First-principles data

ωB97M-V/C-PCM//B3LYP-D4 predicts that the hydrolytic cleavage in water of the germanium–hydrogen bond of germanium modeled as a GeH(GeH₃)F–H cluster (neat H₂O, associative path, 3 added explicit H₂O) (remark: this method missed its lab check; the change with temperature is unreliable; ωB97M-V's barriers for Ge and SiGe are far above those from measured etch rates) has a log10 of the pseudo-first-order Eyring rate constant per bond in s⁻¹ at 80 °C in pure water of -10.7 and a log10 of the pseudo-first-order Eyring rate constant per bond in s⁻¹ at 160 °C in pure water of -8.0.